{"compound": "UTl2OF5", "space_group": "I4mm", "method": "r2SCAN+rVV10 shifted to the HSE06 gap", "direct absorption onset at α = 1 μm⁻¹ [eV]": 4.30, "theoretical optical absorption onset relative to Eg [eV]": 0.43, "direct absorption onset at α = 10 μm⁻¹ [eV]": 6.44, "α_dir(589 nm) [per μm]": 0.00, "photovoltaic efficiency limit of a 0.5 μm film from direct optical transitions [%]": 0.0}
{"compound": "C23H30O9", "space_group": "P1", "method": "r2SCAN+rVV10 shifted to the HSE06 gap", "direct absorption onset at α = 1 μm⁻¹ [eV]": 5.02, "theoretical optical absorption onset relative to Eg [eV]": 0.03, "direct absorption onset at α = 10 μm⁻¹ [eV]": 5.02, "α_dir(589 nm) [per μm]": 0.00, "photovoltaic efficiency limit of a 0.5 μm film from direct optical transitions [%]": 0.0}
{"compound": "ZrHg3S2Cl6", "space_group": "P21/c", "method": "r2SCAN+rVV10 shifted to the HSE06 gap", "direct absorption onset at α = 1 μm⁻¹ [eV]": 4.16, "theoretical optical absorption onset relative to Eg [eV]": 0.24, "direct absorption onset at α = 10 μm⁻¹ [eV]": 4.47, "α_dir(589 nm) [per μm]": 0.00, "photovoltaic efficiency limit of a 0.5 μm film from direct optical transitions [%]": 0.0}
{"compound": "ClF6B", "space_group": "P21/c", "method": "r2SCAN+rVV10 shifted to the HSE06 gap", "direct absorption onset at α = 1 μm⁻¹ [eV]": 5.72, "theoretical optical absorption onset relative to Eg [eV]": 0.07, "direct absorption onset at α = 10 μm⁻¹ [eV]": 6.11, "α_dir(589 nm) [per μm]": 0.00, "photovoltaic efficiency limit of a 0.5 μm film from direct optical transitions [%]": 0.0}
{"compound": "VAl2KO6", "space_group": "C2/c", "method": "r2SCAN shifted to the HSE06 gap", "direct absorption onset at α = 1 μm⁻¹ [eV]": 4.68, "theoretical optical absorption onset relative to Eg [eV]": 0.07, "direct absorption onset at α = 10 μm⁻¹ [eV]": 5.14, "α_dir(589 nm) [per μm]": 0.00, "photovoltaic efficiency limit of a 0.5 μm film from direct optical transitions [%]": 0.0}
{"compound": "RbDyC2O6", "space_group": "C2/c", "method": "r2SCAN shifted to the HSE06 gap", "remark": "4f levels left out", "direct absorption onset at α = 1 μm⁻¹ [eV]": 6.97, "theoretical optical absorption onset relative to Eg [eV]": 0.68, "direct absorption onset at α = 10 μm⁻¹ [eV]": 7.66, "α_dir(589 nm) [per μm]": 0.00, "photovoltaic efficiency limit of a 0.5 μm film from direct optical transitions [%]": 0.0}
{"compound": "EuKO2", "space_group": "P63/mmc", "method": "r2SCAN shifted to the HSE06 gap", "direct absorption onset at α = 1 μm⁻¹ [eV]": 3.84, "theoretical optical absorption onset relative to Eg [eV]": 0.56, "direct absorption onset at α = 10 μm⁻¹ [eV]": 3.92, "α_dir(589 nm) [per μm]": 0.00, "photovoltaic efficiency limit of a 0.5 μm film from direct optical transitions [%]": 0.3}
{"compound": "MgAg3K3Br8", "space_group": "R-3m", "method": "r2SCAN+rVV10 shifted to the HSE06 gap", "direct absorption onset at α = 1 μm⁻¹ [eV]": 4.66, "theoretical optical absorption onset relative to Eg [eV]": 0.80, "direct absorption onset at α = 10 μm⁻¹ [eV]": 5.55, "α_dir(589 nm) [per μm]": 0.00, "photovoltaic efficiency limit of a 0.5 μm film from direct optical transitions [%]": 0.0}
{"compound": "La2TaO4Cl3", "space_group": "Pmmn", "method": "r2SCAN shifted to the HSE06 gap", "direct absorption onset at α = 1 μm⁻¹ [eV]": 5.63, "theoretical optical absorption onset relative to Eg [eV]": 0.32, "direct absorption onset at α = 10 μm⁻¹ [eV]": 6.04, "α_dir(589 nm) [per μm]": 0.00, "photovoltaic efficiency limit of a 0.5 μm film from direct optical transitions [%]": 0.0}
{"compound": "C20H22N8Pd", "space_group": "P-1", "method": "r2SCAN+rVV10 shifted to the HSE06 gap", "direct absorption onset at α = 1 μm⁻¹ [eV]": 3.20, "theoretical optical absorption onset relative to Eg [eV]": 0.04, "direct absorption onset at α = 10 μm⁻¹ [eV]": 3.45, "α_dir(589 nm) [per μm]": 0.00, "photovoltaic efficiency limit of a 0.5 μm film from direct optical transitions [%]": 2.7}
{"compound": "CuMg3O4", "space_group": "Cmmm", "method": "r2SCAN shifted to the HSE06 gap", "direct absorption onset at α = 1 μm⁻¹ [eV]": 3.23, "theoretical optical absorption onset relative to Eg [eV]": 0.39, "direct absorption onset at α = 10 μm⁻¹ [eV]": 4.35, "α_dir(589 nm) [per μm]": 0.00, "photovoltaic efficiency limit of a 0.5 μm film from direct optical transitions [%]": 2.2}
{"compound": "SnCrLiF6", "space_group": "P312", "method": "r2SCAN+U shifted to the HSE06 gap", "direct absorption onset at α = 1 μm⁻¹ [eV]": 4.68, "theoretical optical absorption onset relative to Eg [eV]": 0.42, "direct absorption onset at α = 10 μm⁻¹ [eV]": 4.71, "α_dir(589 nm) [per μm]": 0.00, "photovoltaic efficiency limit of a 0.5 μm film from direct optical transitions [%]": 0.0}
{"compound": "LuRbP2O7", "space_group": "P21/c", "method": "r2SCAN shifted to the HSE06 gap", "direct absorption onset at α = 1 μm⁻¹ [eV]": 7.73, "theoretical optical absorption onset relative to Eg [eV]": 0.84, "direct absorption onset at α = 10 μm⁻¹ [eV]": 8.71, "α_dir(589 nm) [per μm]": 0.00, "photovoltaic efficiency limit of a 0.5 μm film from direct optical transitions [%]": 0.0}
{"compound": "Be2YCsF8", "space_group": "R32", "method": "r2SCAN shifted to the HSE06 gap", "direct absorption onset at α = 1 μm⁻¹ [eV]": 9.15, "theoretical optical absorption onset relative to Eg [eV]": 0.27, "direct absorption onset at α = 10 μm⁻¹ [eV]": 10.06, "α_dir(589 nm) [per μm]": 0.00, "photovoltaic efficiency limit of a 0.5 μm film from direct optical transitions [%]": 0.0}
{"compound": "CsSbF4", "space_group": "Pbam", "method": "r2SCAN shifted to the HSE06 gap", "direct absorption onset at α = 1 μm⁻¹ [eV]": 5.85, "theoretical optical absorption onset relative to Eg [eV]": 0.01, "direct absorption onset at α = 10 μm⁻¹ [eV]": 5.86, "α_dir(589 nm) [per μm]": 0.00, "photovoltaic efficiency limit of a 0.5 μm film from direct optical transitions [%]": 0.0}
{"compound": "Gd(NO3)3", "space_group": "P21/c", "method": "r2SCAN+rVV10 shifted to the HSE06 gap", "direct absorption onset at α = 1 μm⁻¹ [eV]": 5.52, "theoretical optical absorption onset relative to Eg [eV]": 0.18, "direct absorption onset at α = 10 μm⁻¹ [eV]": 6.20, "α_dir(589 nm) [per μm]": 0.00, "photovoltaic efficiency limit of a 0.5 μm film from direct optical transitions [%]": 0.0}
{"compound": "Mn3(AsO4)2", "space_group": "P21/c", "method": "r2SCAN+U shifted to the HSE06 gap", "direct absorption onset at α = 1 μm⁻¹ [eV]": 4.15, "theoretical optical absorption onset relative to Eg [eV]": 1.07, "direct absorption onset at α = 10 μm⁻¹ [eV]": 5.47, "α_dir(589 nm) [per μm]": 0.00, "photovoltaic efficiency limit of a 0.5 μm film from direct optical transitions [%]": 0.1}
{"compound": "PaON", "space_group": "Pnma", "method": "r2SCAN shifted to the HSE06 gap", "direct absorption onset at α = 1 μm⁻¹ [eV]": 3.43, "theoretical optical absorption onset relative to Eg [eV]": 0.25, "direct absorption onset at α = 10 μm⁻¹ [eV]": 3.63, "α_dir(589 nm) [per μm]": 0.00, "photovoltaic efficiency limit of a 0.5 μm film from direct optical transitions [%]": 1.5}
{"compound": "Li4PbSnO6", "space_group": "C2", "method": "r2SCAN shifted to the HSE06 gap", "direct absorption onset at α = 1 μm⁻¹ [eV]": 3.95, "theoretical optical absorption onset relative to Eg [eV]": 0.28, "direct absorption onset at α = 10 μm⁻¹ [eV]": 4.43, "α_dir(589 nm) [per μm]": 0.00, "photovoltaic efficiency limit of a 0.5 μm film from direct optical transitions [%]": 0.1}
{"compound": "InCdTl2Cl5", "space_group": "Immm", "method": "r2SCAN+rVV10 shifted to the HSE06 gap", "direct absorption onset at α = 1 μm⁻¹ [eV]": 4.20, "theoretical optical absorption onset relative to Eg [eV]": 0.28, "direct absorption onset at α = 10 μm⁻¹ [eV]": 4.55, "α_dir(589 nm) [per μm]": 0.00, "photovoltaic efficiency limit of a 0.5 μm film from direct optical transitions [%]": 0.0}
{"compound": "Cu2KIBrCl", "space_group": "P21/m", "method": "r2SCAN+rVV10 shifted to the HSE06 gap", "direct absorption onset at α = 1 μm⁻¹ [eV]": 3.70, "theoretical optical absorption onset relative to Eg [eV]": 0.29, "direct absorption onset at α = 10 μm⁻¹ [eV]": 4.29, "α_dir(589 nm) [per μm]": 0.00, "photovoltaic efficiency limit of a 0.5 μm film from direct optical transitions [%]": 0.8}
{"compound": "CaReO4I", "space_group": "C2/m", "method": "r2SCAN+rVV10 shifted to the HSE06 gap", "direct absorption onset at α = 1 μm⁻¹ [eV]": 2.79, "theoretical optical absorption onset relative to Eg [eV]": 0.12, "direct absorption onset at α = 10 μm⁻¹ [eV]": 3.14, "α_dir(589 nm) [per μm]": 0.00, "photovoltaic efficiency limit of a 0.5 μm film from direct optical transitions [%]": 6.8}
{"compound": "ThH2P2O6", "space_group": "P-3m1", "method": "r2SCAN+rVV10 shifted to the HSE06 gap", "direct absorption onset at α = 1 μm⁻¹ [eV]": 7.46, "theoretical optical absorption onset relative to Eg [eV]": 0.47, "direct absorption onset at α = 10 μm⁻¹ [eV]": 7.64, "α_dir(589 nm) [per μm]": 0.00, "photovoltaic efficiency limit of a 0.5 μm film from direct optical transitions [%]": 0.0}
{"compound": "CdCON2H4Cl2", "space_group": "P-1", "method": "r2SCAN+rVV10 shifted to the HSE06 gap", "direct absorption onset at α = 1 μm⁻¹ [eV]": 5.88, "theoretical optical absorption onset relative to Eg [eV]": 0.63, "direct absorption onset at α = 10 μm⁻¹ [eV]": 6.55, "α_dir(589 nm) [per μm]": 0.00, "photovoltaic efficiency limit of a 0.5 μm film from direct optical transitions [%]": 0.0}